Simulation summary

hydroxylated monoclinic HfO2(001), with 7.6 bridging OH per nm², reaction O-H* + AlMe2Cl → O-AlMeCl* + CH4 (first ligand exchange), 1.06 nm² cell by r2SCAN+rVV10 => Al-O bond length of the newly formed bond in the product 1.83 Å
SiO<sub>2</sub>(101) surface (α-cristobalite) bearing 4.9 OH/nm² as single silanols, reaction O-SiMe3* + AlMe3 → O-AlMe2* + SiMe4 (inhibitor's displacement; following O-H* + SiMe3(NMe2) → O-SiMe3* + HNMe2; the grafted Si is bonded to one O of the surface), surface supercell of 1.63 nm² by r2SCAN+rVV10 => Al-O bond length of the newly formed bond in the product 1.74 Å